Computed values

* NbC (space group Fm-3m), Ni migration by the vacancy mechanism, on Nb's site, paired with a vacancy of Nb: optB86b-vdW on r2SCAN geometries (remark: the same calculation in r2SCAN missed its lab check; a lower path may be missing) Q at fixed vacancy concentration 3.76 eV
* amorphous oxide of Ga and Zn in the atomic ratio 1:2, Zn atom (bonded to 3 O; to 4 O without the defect; 2.47 Å from the defect) at an O vacancy holding one H (charge +1; as H on metal; the missing O was bonded to 1 Ga and 3 Zn; nearest metals Zn at 1.7 Å, Zn at 2.3 Å, Zn at 2.5 Å, Zn at 2.6 Å and Ga at 3.3 Å): r2SCAN (remark: such values missed their lab check; a learned potential made the glass; includes a lasting rearrangement of the glass) ⁶⁷Zn quadrupolar coupling constant C_Q 48.0 MHz, asymmetry parameter η of the electric field gradient tensor 0.72
* amorphous Al2O3 capacitor with TiN(001) electrodes and 5.2 excess O atoms per nm², O atom (bonded to 3 Al at 1.87 to 1.93 Å and 1 Ti at 2.20 Å; bonded to the added Al; 2.1 Å into the amorphous Al2O3 from the electrode's outer plane) at Al on N's site (2.1 Å into the amorphous Al2O3 from the electrode's outer plane) in a stack: LAK ΔSCF on r2SCAN geometries (remark: atoms' shifts narrowly missed their lab check; one small model of the interface; the stack has a lower, rebuilt form; includes a wider rearrangement of the stack; atoms move off their sites; the shift's zero is unsure by a few tenths of an eV) ΔBE(O 1s) vs. the defect-free a-Al2O3 average at 3–5.5 Å from the metal 1.25 eV
* beta-Si3N4 (space group P63/m), C on Si's site next to Hf on Si's site, charge -1, spin 1/2, about Cs symmetry, nucleus: N with 1 C at 1.46 Å and 2 Si at 1.74 to 1.78 Å, 1.46 Å from the atom with the most spin, mean of 2 alike: DD-PBE0 on HSE06 geometries ¹⁴N isotropic hyperfine coupling constant 1.06 MHz, ¹⁴N dipolar HFCC A_dip (A∥ = A_iso + 2A_dip) 2.99 MHz, ∫(ρ↑ − ρ↓) dV over the atom's Voronoi cell 0.059 electrons
* MgO (space group Fm-3m), B on Mg's site, charge 0, C3v symmetry: PBEsol at r2SCAN's lattice average distance between the defect B atom and 3 neighboring O atoms 1.532 angstrom
* Si(111) with a single hydrogen atom chemisorbed on each first-layer silicon atom, etch step Br2(g) → Br (on a further Si) + Br (on a further Si), with the surface's Si-Si parted, and Si-H formed (the first reaction of Br2 near the Ge-Si back bond of (*Si)GeBr3), A_cell = 1.15 nm²: RPBE//r2SCAN+rVV10 (remark: r2SCAN+rVV10 missed its lab check on barriers; another bond may react more easily) ΔE‡ relative to the adsorbed reactants 1.02 eV, transition-state energy minus the sum of the isolated reactant energies 1.14 eV, backward barrier 0.31 eV, overall energy barrier (largest rise from any state to a later one) 1.14 eV
* gaseous Al(OH)(Me-amd)2, name: bis(N,N'-dimethylacetamidinato)(hydroxo)aluminium: G0W0@ωB97X-D3(BJ)//ωB97X-D3(BJ) (remark: not checked against measurements) ionization energy of occupied level 2, counted from the highest, degenerate levels grouped 10.0 eV, ionization energy of occupied level 3, counted from the highest, degenerate levels grouped 10.2 eV, ionization energy of occupied level 4, counted from the highest, degenerate levels grouped 10.6 eV, ionization energy of occupied level 5, counted from the highest, degenerate levels grouped 11.2 eV, ionization energy of occupied level 6, counted from the highest, degenerate levels grouped 11.8 eV, ionization energy of occupied level 7, counted from the highest, degenerate levels grouped 11.9 eV
* precursor complex in the gas-phase ligand metathesis of WO2Cl2 with Al(C2H5)3 giving WO2(C2H5)Cl and Al(C2H5)2Cl, calculated as a singlet: r2SCAN-D4//ωB97X-D3(BJ) (remark: not checked against measurements) ΔH_298 with respect to the isolated reactants -65.5 kJ mol⁻¹
* amorphous In-Ga-Zn-O (In:Ga:Zn = 2:1:3), O atom (bonded to 1 In and 2 Zn at 1.93 to 2.05 Å), pristine, quenched model 4: r2SCAN with semicore states (remark: such values missed their lab check; a learned potential made the glass) ¹⁷O quadrupole coupling C_Q (eQV_zz/h) 5.03 MHz
* AlN (aluminum nitride), Pd_Al defect, charge -2, spin 1/2, about Cs symmetry, nucleus: N with 3 Al at 1.82 Å and 1 Pd at 2.15 Å, 2.15 Å from the atom with the most spin: r2SCAN on HSE06 geometries (remark: in a test radical the isotropic part was over 25% off the all-electron value) ¹⁴N isotropic hyperfine coupling constant 16.6 MHz, ¹⁴N dipolar HFCC A_dip (A∥ = A_iso + 2A_dip) 6.61 MHz
* WH3Cl2 + H2 → WH4Cl + HCl (gas-phase protonolysis): collision-limit rate theory on ωB97M-V//ωB97X-D3(BJ) (remark: this method missed its lab check on rates; no saddle was found, and the real rate may be far lower; a second search found a slower path, over a saddle; strong spin-orbit coupling is left out) common logarithm of an upper bound on the second-order rate coefficient in cm³ molecule⁻¹ s⁻¹ at 100 °C in the infinite-pressure limit -27.1, common logarithm of an upper bound on the second-order rate coefficient in cm³ molecule⁻¹ s⁻¹ at 200 °C in the infinite-pressure limit -23.0, common logarithm of an upper bound on the second-order rate coefficient in cm³ molecule⁻¹ s⁻¹ at 300 °C in the infinite-pressure limit -20.3, common logarithm of an upper bound on the second-order rate coefficient in cm³ molecule⁻¹ s⁻¹ at 400 °C in the infinite-pressure limit -18.4
* pristine TiN(100), ordered monolayer of the alkyne C8H6 (R-C≡CH → RCC* + ½ H2, R = phenyl), molecular coverage 3.74 nm⁻², 1 per periodic cell: rev-vdW-DF2 (remark: not checked against measurements) reaction energy per molecule relative to the uncoated surface and gas-phase molecules (negative = favorable) -0.64 eV, ΔE_rxn per unit area (vs uncoated surface + gas, negative if exothermic) -2.4 eV/nm², surface work function prior to functionalisation 3.20 eV
* substitutional Ga on the Zr site in amorphous Ru50Zr50, mean of the per-site values: r2SCAN (remark: not checked against measurements; a learned potential made the glass; only 1 site gave a value; sites were chosen for an easy hop of the host's atom) E_bind to an adjacent Zr vacancy (> 0 for attraction) 0.01 eV, jump barrier into an adjacent zirconium vacancy 0.23 eV
* amorphous In-Zn oxide (In:Zn = 1:3), O atom (bonded to 2 In and 2 Zn; 3.17 Å from the defect) at an O vacancy (charge +2; the missing O was bonded to 2 In and 2 Zn; nearest metals In at 2.4 Å, In at 2.5 Å, Zn at 2.5 Å, Zn at 2.9 Å and Zn at 2.9 Å): LAK on r2SCAN geometries (remark: such values missed their lab check; a learned potential made the glass) ¹⁷O quadrupole coupling C_Q (eQV_zz/h) 2.18 MHz
* cubic Sc2O3 (space group Ia-3), Mg migration by the vacancy mechanism, path: the lowest for long-range travel, on Sc's site, paired with a vacancy of Sc, charge -4: PBEsol (remark: the pair may not be bound; a rival form or path lies close; not checked against measurements) migration volume ΔV_m = ∂E_m/∂P 3.2 Å^3, minimum ∂E_m/∂ε_biax over orientations, (001) plane, tensile strain positive -172 meV/%, strain derivative of the migration barrier for biaxial strain in the (001) plane (tensile positive), maximum over orientations 89 meV/%, smallest signed change in migration barrier per unit tensile strain over all orientations, uniaxial stress along [110] -94 meV/%, max. dE_m/dε over orientations (uniaxial stress ∥ [110], tensile ε > 0) 54 meV/%
* gas-phase protolysis of the iridium acetylacetonate Ir(acac)(CO)2 by CH3SH to give Ir(CH3S)(CO)2 + Hacac (enol), Hacac: acetylacetone (enol), acac: acetylacetonate: ωB97X-D3(BJ) new Ir–S bond length in the first product 2.28 angstrom, Mayer bond order of the new Ir-S bond in the first product 0.85, Hirshfeld partial charge on the Ir atom of the first product 0.00 e, new H–O bond length in the second product 1.01 angstrom, second-product Mayer bond order for the newly created H–O bond 0.86
* Ge, V_Ge–S_Ge center, at the measured lattice, charge -1, spin 1/2, about Cs symmetry, nucleus: Ge with 4 Ge at 2.45 to 2.49 Å, 4.33 Å from the atom with the most spin, mean of 2 alike: HSE06 (remark: probably depends on the cell's size; sensitive to the k-mesh; the isotropic part lacks core polarization) smallest-magnitude principal value of the ⁷³Ge hyperfine tensor -6.96 MHz, principal HFCC A(⁷³Ge), intermediate in magnitude -7.28 MHz, ⁷³Ge principal hyperfine coupling constant (largest in magnitude) -13.7 MHz
* HfO2 (amorphous, surface OH: 6.7 nm⁻²), band of the O-H stretch of hydrogen-bonded OH bonded to two Hf (one mode per cell) at the reacting site before the step O-H* + HfCl4 → O-HfCl3* + HCl, 1.2 nm² per periodic cell: r2SCAN+rVV10 (remark: not checked against measurements; one small patch, and a learned potential made the glass) IR intensity per cell with the field normal to the surface 9.8 km/mol
* cubic BN, Mg_B–Mg_B center, charge 0, spin 1, about C2v symmetry, nucleus: N with 4 B at 1.53 to 1.58 Å, 4.83 Å from the atom with the most spin, mean of 2 alike: r2SCAN on HSE06 geometries (remark: probably depends on the cell's size; in a test radical the isotropic part was over 25% off the all-electron value) ¹⁴N isotropic hyperfine coupling constant 2.49 MHz, ¹⁴N dipolar HFCC A_dip (A∥ = A_iso + 2A_dip) 1.58 MHz
* aqueous cleavage of the Ga-O bond of Ga(OH)2(H2O)-OZn(OH)(H2O)2 (a cluster model of an oxide of In, Ga, Zn or Sn, such as IGZO or ITO) by acid hydrolysis with H3O⁺, 3 additional explicit water molecules, 1 M etchant, hydrolysis: ωB97M-V/SMD//B3LYP-D4 (remark: this method missed its lab check; includes the metal's uptake of water; the metal may hold too few waters; forms with a further bridge, which can be much lower, were left out) ΔG of the reactant complex vs. separated reactants (25 °C) -59.4 kJ mol⁻¹, transition-state Gibbs energy measured from the separated reactants, for formation of one Ga-O bond, breaking of another and transfer of H, 25 °C 7.1 kJ mol⁻¹, ΔG_PC relative to isolated reactants (T = 25 °C) -47.1 kJ mol⁻¹
* near-interface oxygen interstitial in a-HfO2/ML-MoS2, at a depth of 5.5 Å in amorphous HfO2 from interface 1, bonded to 1 Hf + 1 O for q = +1 and to 3 Hf for q = -2: HISS (remark: one site in one model; a metastable level in HSE06; includes a wider rearrangement of the stack; the defect moves or rebonds away from this site; its depth differs with its charge; the same calculation in HSE06 missed its lab check) CTL (0/-1) referenced to the VBM of single-layer MoS2 1.49 eV, CTL (-1/-2) referenced to the VBM of single-layer MoS2 0.99 eV
* SiH2I2* dissociation into SiHI2* and H* on Si-terminated CoSi2(111) with 5.4 preadsorbed Co atoms per nm², slab cell with a surface area of 1.12 nm²: RPBE//rev-vdW-DF2 (remark: an adsorbed state may be short-lived; it may split as it lands; no saddle was found on the path; the top lies below the separated reactants or products) forward barrier on the proposed reaction coordinate, measured from the adsorbed reactant -0.05 eV
* an extra B atom in amorphous Zr41Si11N48, relaxed from the largest voids, mean over sites: r2SCAN (remark: a learned potential made the glass) net Bader charge on B at the saddle point of the lowest-barrier jump -0.50 e, Bader volume of B at the saddle point of the lowest-barrier hop 14.1 Å^3, local magnetic moment of B at the transition state of the lowest-barrier jump 0 Bohr magnetons, d_NN(B) at the saddle point of the lowest-barrier hop 1.71 angstrom
* cleavage of CH3CH(CH3)OH* into CH3CH(CH2)OH* and H* on the (0001) face of ruthenium predosed with 1.9 chd per square nanometre, 1.59 nm² cell, chd: 1,3-cyclohexadiene: rev-vdW-DF2 (remark: this method missed its lab check on clean surfaces' barriers; the clean surface's cell may differ in width) transition-state energy relative to that on the clean surface, both referenced to the gas phase 0.32 eV